formula & case & method & remark & C_Q(¹⁷O) [MHz] & EFG asymmetry parameter η \\
\hline
a-InGaZnO$_4$ at a low density of 5.24 g/cm³ & O atom (neighbours Ga at 1.84 Å (which has 4 O), Ga at 1.84 Å (4 O), In at 2.50 Å (5 O); 2.35 Å from the defect) at interstitial H (charge -1; as H on metal; nearest metals In at 1.8 Å, In at 1.9 Å, Zn at 2.6 Å, Ga at 2.8 Å and In at 3.4 Å) & DFT (r2SCAN) & such values missed their lab check; a learned potential made the glass; usually not the lowest form at this charge; includes a lasting rearrangement of the glass & 5.69 & 0.37 \\